Computed values

triclinic Ag2CuAsO4 (space group P1, no. 1) was studied in r2SCAN, where its Raman shift Δν̃ of the most intense peak equals 176 cm-1, its percentage of the total Raman spectral area in the strongest line equals 22, its differential Raman cross section per unit volume of the strongest line equals 8500 ×10⁻⁹ per cm per sr, its Raman efficiency summed over all modes equals 39000 ×10⁻⁹ per cm per sr and its Tr(ε_∞)/3 equals 6.28.

Within r2SCAN+SOC, free carriers (electrons) in tetragonal PtSO4 (space group P42/m, no. 84) (remark: The electrons are so heavy that they may hop rather than move in bands, which the calculation assumes) is found to have a S at carrier concentration 1e+18 cm⁻³ and T = 300 K of -753 μV K⁻¹, a S at carrier concentration 1e+19 cm⁻³ and T = 300 K of -555 μV K⁻¹, a S at carrier concentration 1e+20 cm⁻³ and T = 300 K of -358 μV K⁻¹ and a S at carrier concentration 1e+21 cm⁻³ and T = 300 K of -169 μV K⁻¹.

Within r2SCAN, Y3ScS6 (space group P21/m) (at 600 K) is found to have a 50% quantile of the κ_L-weighted phonon frequency distribution for a 100 nm grain size of 62 cm-1 and a 90% quantile of the κ_L-weighted phonon frequency distribution for a 100 nm grain size of 155 cm-1.

Within r2SCAN, Sm2SiO4Se (space group Pbcm) (at 600 K) is found to have a cubic-to-harmonic force ratio in percent at classical thermal displacements of 20, a four-phonon scattering as a percentage of all scattering of heat-carrying phonons of 9 and a 100 × κ_C/(κ_P + κ_C) of 23.

Within HSE06+SOC, free carriers (electrons) in cubic Sr2FeH6 (space group Fm-3m, no. 225) is found to have a S at carrier concentration 1e+18 cm⁻³ and T = 300 K of -650 μV K⁻¹, a S at carrier concentration 1e+19 cm⁻³ and T = 300 K of -452 μV K⁻¹, a S at carrier concentration 1e+20 cm⁻³ and T = 300 K of -259 μV K⁻¹ and a S at carrier concentration 1e+21 cm⁻³ and T = 300 K of -101 μV K⁻¹.

CaSnV2O8 (space group C2/m) (at 600 K) was studied in r2SCAN, where its median MFP of heat-carrying phonons equals 9.7 nm, its κ-weighted median phonon speed equals 2.8 km s⁻¹ and its median lifetime of heat-carrying phonons equals 3.0 ps.

hexagonal BaZnSiO4 (space group P63, no. 173) was studied in r2SCAN (remark: has imaginary modes), where its largest imaginary phonon frequency equals -21 cm-1, its largest phonon frequency in the Brillouin zone equals 992 cm-1 and its highest zone-center longitudinal optical phonon frequency equals 989 cm-1.

orthorhombic Ge3O4 (space group Pbam, no. 55) was studied in r2SCAN, where its average ħω_LO equals 65 meV.